formula & symmetry & case & functional & remark & result \\
\hline
Hf2ZrNbN4 & P2/m & -1.2% biaxial strain in the (001) plane & DFT-PBE & - & largest Hf–ligand distance in the first coordination shell 2.222 Å; εzz (z normal to the (001) plane) 1.071 % \\
Hf2ZrSiSe8 & Amm2 & at 1.5 GPa & PBE+D3(BJ) & - & largest Hf–ligand distance in the first coordination shell 2.757 Å; ΔV/V0 -4.312 % \\
ordered Hf0.5Ti0.5N & C2 & (001) in-plane biaxial strain of -2.4% & DFT-PBEsol & - & largest Hf–ligand distance in the first coordination shell 2.206 Å; εzz (z normal to the (001) plane) 1.973 % \\
ferroelectric orthorhombic hafnium dioxide & - & +2% [100] uniaxial strain & DFT-PBEsol & - & largest Hf–ligand distance in the first coordination shell 2.254 Å; average lateral strain -0.494 % \\
ordered Hf0.5Ti0.5Si & P21/m & +2% [010] uniaxial strain & DFT (LDA) & - & largest Hf–ligand distance in the first coordination shell 2.782 Å; average lateral strain -0.563 % \\
HfZrO4 & P21 & +1.2% biaxial strain in the (001) plane & DFT-PBEsol & - & largest Hf–ligand distance in the first coordination shell 2.240 Å; εzz (z normal to the (001) plane) -0.826 % \\
FeB-type hafnium monosilicide & - & +0.5% [100] uniaxial strain & DFT-PBE & - & largest Hf–ligand distance in the first coordination shell 2.902 Å; average lateral strain -0.145 % \\
Hf3TiN4 & Cmmm & +1% biaxial strain in the (100) plane & DFT (r2SCAN) & - & largest Hf–ligand distance in the first coordination shell 2.251 Å; εzz (z normal to the (100) plane) -0.651 % \\
Hf3TiVN5 & Imm2 & +2% [010] uniaxial strain & DFT-PBE & doubtful & largest Hf–ligand distance in the first coordination shell 2.256 Å; average lateral strain -0.380 % \\
Hf3Zr2N5 & C2/m & -1.6% uniaxial strain along [001] & DFT-PBE & - & largest Hf–ligand distance in the first coordination shell 2.286 Å; average lateral strain 0.361 % \\
ordered Hf0.5Ti0.5Si2 & Amm2 & -0.5% [001] uniaxial strain & DFT-PBE & - & largest Hf–ligand distance in the first coordination shell 3.004 Å; average lateral strain 0.103 % \\
HfSn3O8 & C222 & -0.75% biaxial strain in the (001) plane & DFT (r2SCAN) & - & largest Hf–ligand distance in the first coordination shell 2.104 Å; εzz (z normal to the (001) plane) 0.889 % \\
hafnium tetrachloride (HfCl4) & P2/c & -3% [001] uniaxial strain & PBE+D3(BJ) & - & largest Hf–ligand distance in the first coordination shell 2.655 Å; average lateral strain 1.053 % \\
HfZr3O8 & C222 & - & DFT-PBE & - & largest Hf–ligand distance in the first coordination shell 2.149 Å \\
ordered Hf0.25Ti0.75O2 & Cmmm & (010) in-plane biaxial strain of +3% & DFT-PBE & - & largest Hf–ligand distance in the first coordination shell 2.119 Å; εzz (z normal to the (010) plane) -0.934 % \\
ordered Hf0.6Ti0.4N & C2/m & (100) in-plane biaxial strain of -0.75% & DFT-PBE & - & largest Hf–ligand distance in the first coordination shell 2.259 Å; εzz (z normal to the (100) plane) 0.586 % \\
HfSnS3O & Cm & +2.4% uniaxial strain along [010] & DFT (r2SCAN) & - & largest Hf–ligand distance in the first coordination shell 2.203 Å; average lateral strain -0.478 % \\
Hf4CN3 & Pmmm & +1.2% uniaxial strain along [001] & DFT-PBE & - & largest Hf–ligand distance in the first coordination shell 2.318 Å; average lateral strain -0.290 % \\
ordered Hf0.75Zr0.25S2 & C2/m & +3% [001] uniaxial strain & PBE+D3(BJ) & - & largest Hf–ligand distance in the first coordination shell 2.565 Å; average lateral strain -0.507 % \\
ordered Hf0.75Ti0.25Si2 & C222 & (001) in-plane biaxial strain of +1% & DFT-PBE & - & largest Hf–ligand distance in the first coordination shell 3.341 Å; εzz (z normal to the (001) plane) -0.328 % \\
Sr2HfSnO6 & C2/m & +2% biaxial strain in the (001) plane & DFT-PBE & - & largest Hf–ligand distance in the first coordination shell 2.104 Å; εzz (z normal to the (001) plane) -1.376 % \\
HfWO5 & Pmn21 & (010) in-plane biaxial strain of +2% & DFT-PBE & - & largest Hf–ligand distance in the first coordination shell 2.244 Å; εzz (z normal to the (010) plane) -1.040 % \\